Simulation summary

H-terminated Ge(110) (one H per surface Ge atom), etch step (*Ge)(*GeH)GeBr2 + HBr(g) → (*Ge)GeBr3 + *GeH2 (HBr breaking the Ge-Ge chain bond; once the site has reacted with 1 HBr), 1.36 nm² surface cell
functional: r²SCAN+rVV10
remark: other bonds change too
change in the cell's outward dipole (at the transition state, from the surface before the step): -0.55 e Å
Hirshfeld charge of the reacting Br atom (at the transition state): -0.11 e
Hirshfeld charge of the reacting H atom (at the transition state): -0.01 e

hydroxylated α-Al₂O₃(0001) slab carrying 15.3 bridging OH groups per square nanometre, reaction O-H* + SiMe4 → O-SiMe3* + CH4 (first ligand exchange), 1.37 nm² supercell
functional: r²SCAN+rVV10
change in the cell's outward dipole (after the step, with any gaseous product gone, from the surface before the step): 0.00 e Å

clean In₀.₅Ga₀.₅As(110) surface, etch step COF2(g) → COF (on 1 As) + F (on 1 In) (COF2 breaking its C-F bond), 1.46 nm² surface cell
functional: r²SCAN+rVV10
remark: the alloy is an ordered stand-in
change in the cell's outward dipole (with the products adsorbed, from the surface before the step): -0.27 e Å

(101)-oriented alpha-cristobalite SiO₂ with a silanol number of 4.9 OH/nm2 (all single silanols), reaction O-Ga(NMe2)2* + NH3 → O-Ga(NH2)(NMe2)* + HNMe2 (co-reactant's ligand exchange; following O-H* + Ga(NMe2)3 → O-Ga(NMe2)2* + HNMe2; the grafted Ga is bonded to one O and one OH of the surface), 1.63 nm² supercell
functional: r²SCAN+rVV10
remark: the saddle covers only a later part of the step
change in the cell's outward dipole (at the transition state, from the surface before the step): 0.39 e Å

Si(100)-(2×1), with one F on each dimer atom, etch step (*Si)2(*SiF)SiF → the surface without it + SiF2(g) (SiF2 leaving, with its neighbour's F; biaxially strained by -2%), 1.14 nm² cell
functional: r²SCAN+rVV10
remark: for the first to leave a perfect terrace
change in the cell's outward dipole (after the step, with any gaseous product gone, from the surface before the step): 0.21 e Å

(110)-oriented GaP surface, otherwise free of adsorbates, reaction C2H5* + H* → C2H6(g) (recombinative desorption) at two bonded surface atoms (Ga-C2H5 and P-H), 1.25 nm² supercell
functional: r²SCAN+rVV10
change in the cell's outward dipole (at the transition state, from the surface before the step): 0.03 e Å
change in the cell's outward dipole (after the step, with any gaseous product gone, from the surface before the step): -0.13 e Å

amorphous Si₃N₄ with 4.3 × 10¹⁴ F/cm² and 4.3 × 10¹⁴ NH/cm², etch step (*N)3SiF + H(g) → (*N)2SiF• + *NH (H• breaking the Si-N back bond, from the N side), before the step the site Si has bonds of 1.58 (to F) and 1.73, 1.77 and 1.80 Å (to N), of which the 1.73 Å one breaks, 1.16 nm² slab cell
functional: r²SCAN+rVV10
remark: one patch of a glass that a learned potential made; one site of one small amorphous model; the saddle covers only a later part of the step; the surface is metastable, as it has a lower form
change in the cell's outward dipole (at the transition state, from the surface before the step): 0.29 e Å
Hirshfeld charge of the reacting N atom (at the transition state): -0.31 e
Hirshfeld charge of the reacting Si atom (at the transition state): 0.55 e
Hirshfeld charge of the reacting H atom (at the transition state): 0.12 e

(101̄0)-oriented AlN surface, otherwise free of adsorbates, reaction C2H5* + H* → C2H6(g) (recombinative desorption) at two top atoms that face each other across a trough (Al-C2H5 and N-H), 1.23 nm² supercell
functional: r²SCAN+rVV10
remark: the saddle covers only part of the step
change in the cell's outward dipole (at the transition state, from the surface before the step): 0.27 e Å